When Sr on Ag's site in Ag2CdSiTe4 (I-42m) (in the growth that favours it most) is calculated with r2SCAN+rVV10 with HSE06 band edges, the formation energy in the +1 charge state with the Fermi level at the valence band maximum is 1.24 eV, the formation energy in the 0 charge state with the Fermi level at the valence band maximum is 2.34 eV and the formation energy in the -1 charge state with the Fermi level at the valence band maximum is 3.80 eV.